Computed values

optB86b-vdW gives a bilayer of MoSSe (Se-Mo-S from the bottom) on WSe2 sliding from AbA BcB to AbA CaC stacking (sites lettered from the bottom, anions in capitals, strained to a common lattice) (remark: not checked against measurements) a lattice parameter of 3.260 Å, a change in the electrostatic potential step (top vacuum minus bottom vacuum) of 88.3 mV and a switchable 2D sheet polarization (half the size of the change in dipole per area normal to the plane) of 0.391 pC/m.

DFT-LDA gives a bilayer of MoSSe (S-Mo-Se from the bottom) on MoSe2 sliding from AbA BcB to AbA CaC stacking (sites lettered from the bottom, anions in capitals, strained to a common lattice) (remark: not checked against measurements) a lattice parameter of 3.211 Å, a change in the electrostatic potential step (top vacuum minus bottom vacuum) of 174.2 mV, a switchable 2D sheet polarization (half the size of the change in dipole per area normal to the plane) of 0.771 pC/m, a sliding barrier (out of AbA BcB stacking) of 26.31 meV per unit cell, a sliding barrier per area (out of AbA BcB stacking) of 2.945 meV/Å² and an activation energy for sliding away from AbA CaC stacking of 16.24 meV per unit cell.

rev-vdW-DF2 predicts that AbA/CaC/AcA/CbC/BcB-stacked 5-layer WSe2 (sites lettered from the bottom, anions in capitals) (remark: not checked against measurements) has an in-plane lattice parameter a constrained to the monolayer value of 3.299 Å, an areal binding energy per interlayer interface of 22.79 meV/Å², an electrostatic potential step Δφ across the slab (vacuum above minus below) of -0.1 mV and a 2D electric polarization along the upward surface normal of -0.001 pC/m.

optB86b-vdW predicts that a 5-layer stack of WS2 in AbA BcB CaC AbA CaC stacking (sites lettered from the bottom, anions in capitals) (remark: not checked against measurements) has an in-plane lattice parameter a constrained to the monolayer value of 3.168 Å, an areal binding energy per interlayer interface of 25.10 meV/Å², an electrostatic potential step Δφ across the slab (vacuum above minus below) of -115.3 mV and a 2D electric polarization along the upward surface normal of -1.021 pC/m.

rev-vdW-DF2 predicts that a 3-layer stack of GaSe in AbbA CaaC AbbA stacking (sites lettered from the bottom, anions in capitals) (remark: not checked against measurements) has an in-plane lattice parameter a constrained to the monolayer value of 3.783 Å, an areal binding energy per interlayer interface of 15.62 meV/Å², an electrostatic potential step Δφ across the slab (vacuum above minus below) of 0.0 mV and a 2D electric polarization along the upward surface normal of 0.000 pC/m.

optB86b-vdW gives an antiparallel bilayer of CdI2-type PbCl2 on InSe sliding from AbbA BaC to AbbA CbA stacking (sites lettered from the bottom, anions in capitals, strained to a common lattice) (remark: not checked against measurements) a lattice parameter of 4.086 Å, a change in the electrostatic potential step (top vacuum minus bottom vacuum) of 34.8 mV and a switchable 2D sheet polarization (half the size of the change in dipole per area normal to the plane) of 0.154 pC/m.

DFT-LDA predicts that a 4-layer-thick MoSe2 nanosheet with an AbA BcB CaC AcA stacking pattern (sites lettered from the bottom, anions in capitals) (remark: not checked against measurements) has an in-plane lattice parameter a constrained to the monolayer value of 3.244 Å, an electrostatic potential step Δφ across the slab (vacuum above minus below) of -138.4 mV and a 2D electric polarization along the upward surface normal of -1.225 pC/m.

optB86b-vdW predicts that an antiparallel bilayer of GaS on H-MoTe2 sliding from AbA BaaB to AbA CbbC stacking (sites lettered from the bottom, anions in capitals, strained to a common lattice) (remark: not checked against measurements) has a lattice parameter of 3.555 Å, a change in the electrostatic potential step (top vacuum minus bottom vacuum) of 5.6 mV and a switchable 2D sheet polarization (half the size of the change in dipole per area normal to the plane) of 0.025 pC/m.

optB86b-vdW predicts that a stack of α-In2Se3 (fourfold side down), α-In2Se3 (fourfold side up) and α-In2Se3 (fourfold side down) (bottom to top) in AbBcA CbAaC BcCaB stacking (sites lettered from the bottom, anions in capitals) (remark: not checked against measurements) has an in-plane lattice parameter a constrained to the monolayer value of 4.047 Å, an areal binding energy per interlayer interface of 19.45 meV/Å², an electrostatic potential step Δφ across the slab (vacuum above minus below) of -1196.5 mV and a 2D electric polarization along the upward surface normal of -10.594 pC/m.

optB86b-vdW predicts that a 5-layer stack of BN in Ab Ca Bc Ab Ba stacking (sites lettered from the bottom, anions in capitals) (remark: not checked against measurements) has an in-plane lattice parameter a constrained to the monolayer value of 2.510 Å, an areal binding energy per interlayer interface of 25.49 meV/Å², an electrostatic potential step Δφ across the slab (vacuum above minus below) of -435.1 mV and a 2D electric polarization along the upward surface normal of -3.852 pC/m.

r2SCAN+rVV10 gives a MoS2/WS2/MoS2 van der Waals heterostructure with the bottom-to-top stacking sequence AbA/BcB/CbC (sites lettered from the bottom, anions in capitals, strained to a common lattice) (remark: not checked against measurements) a lattice parameter of 3.172 Å, an ε_biax(MoS2 layer) of 0.02 %, an ε_biax(WS2 layer) of -0.04 %, an areal binding energy per interlayer interface of 22.03 meV/Å², an electrostatic potential step Δφ across the slab (vacuum above minus below) of -54.0 mV and a 2D electric polarization along the upward surface normal of -0.478 pC/m.

rev-vdW-DF2 predicts that antiparallel BL SnS2 in the AbC AcB → AbC BaC sliding transition (at -2% biaxial strain, sites lettered from the bottom, anions in capitals) (remark: not checked against measurements) has an a (fixed at the monolayer value for the given strain) of 3.603 Å, a change in the electrostatic potential step (top vacuum minus bottom vacuum) of -23.4 mV, a switchable 2D sheet polarization (half the size of the change in dipole per area normal to the plane) of 0.104 pC/m, a single-layer 2D elastic constant C11 of 84.2 N/m and a single-layer 2D elastic constant C12 of 21.7 N/m.

optB86b-vdW gives a parallel bilayer of PtS2 sliding from AbC AbC to AbC BcA stacking (sites lettered from the bottom, anions in capitals) (remark: not checked against measurements) an in-plane lattice parameter a constrained to the monolayer value of 3.544 Å.

rev-vdW-DF2 gives a 3-layer stack of H-MoTe2 in AbA BcB AbA stacking (sites lettered from the bottom, anions in capitals) (remark: not checked against measurements) an in-plane lattice parameter a constrained to the monolayer value of 3.523 Å, an areal binding energy per interlayer interface of 22.73 meV/Å², an electrostatic potential step Δφ across the slab (vacuum above minus below) of 0.0 mV and a 2D electric polarization along the upward surface normal of 0.000 pC/m.

optB86b-vdW gives a 5-layer stack of MoS2 in AbA CaC AbA BaB AbA stacking (sites lettered from the bottom, anions in capitals) (remark: not checked against measurements) an in-plane lattice parameter a constrained to the monolayer value of 3.161 Å, an areal binding energy per interlayer interface of 25.28 meV/Å², an electrostatic potential step Δφ across the slab (vacuum above minus below) of -0.2 mV and a 2D electric polarization along the upward surface normal of -0.002 pC/m.

optB86b-vdW gives a 5-layer stack of InSe in AbbA CaaC AbbA CaaC AbbA stacking (sites lettered from the bottom, anions in capitals) (remark: not checked against measurements) an in-plane lattice parameter a constrained to the monolayer value of 4.022 Å, an areal binding energy per interlayer interface of 18.83 meV/Å², an electrostatic potential step Δφ across the slab (vacuum above minus below) of 0.0 mV and a 2D electric polarization along the upward surface normal of 0.000 pC/m.